* elpasolite Cs2NaLaBr6: r2SCAN+rVV10 B0 19 GPa
* Co3Ir intermetallic in Cmmm: r2SCAN meta-GGA B0 214 GPa
* Zr3Ru2In in P4/mmm: r2SCAN meta-GGA B0 137 GPa
* La2Y2Ge2N in I4/mmm: r2SCAN meta-GGA B0 80 GPa